DFT results

1. trigonal PbI2 in P-3m1: r²SCAN ion-clamped dielectric constant (r²SCAN) 5.57 [measured: PbI2 (2H, P-3m1): electronic permittivity = 6.1 (in the basal plane)]
2. rhombohedral TlIn(BO3)2 in R-3: HSE06 computed direct band gap 3.81 eV
3. rhombohedral Tl4PbO3 in R-3m: HSE06 computed direct band gap 0.83 eV
4. triclinic RbHSO4 in P1, gap: G0W0: the Bethe-Salpeter equation (on r2SCAN's bands, from G0W0's gap) computed E_opt (lowest bright exciton, QP gap from G0W0) 8.23 eV
5. tetragonal Ce2GeO2 in I4/mmm: HSE06 computed VBM–CBM gap 0.0 eV
6. cubic KIrO3 in Pm-3m: r²SCAN spectral width of the transparent region above the lowest plasmon frequency 0.01 eV, hyperbolic bandwidth 0.00 eV, chroma 18, CIELAB lightness 68, CIE a* -8, CIELAB b* -16
7. trigonal Ge2TeI2 in P-3m1: r2SCAN+D4 enthalpy of formation -0.2 eV/atom
8. orthorhombic Ba3Pb2Cl10 in Pnma: r2SCAN+rVV10 V/N 28 Å³ per atom
9. orthorhombic TlF in Pbcm: vdW-DF-cx density 8.82 g cm⁻³, E_hull (compound itself excluded from the hull) -197 meV per atom [measured: density = 8.36 g/cm³ (293 K)]
10. monoclinic Li3CoF5 in P21: a learned potential, at 300 K with vibrations, on a structure that the potential relaxed and DFT didn't V(300 K) from an ML potential including phonons 9.43 Å³ per atom
11. rhombohedral NaAu in R-3m: GGA-PBEsol V/N 21 Å³ per atom
12. monoclinic RbAg3Te2 in C2/m: r2SCAN+rVV10 largest principal effective mass of holes 3.72 m_e, VB1–VB2 splitting at the VBM 0.31 eV, smallest splitting between the lowest and next conduction bands near the conduction band minimum 0.71 eV, smallest energy separation to the next band among states near the valence band maximum 0.12 eV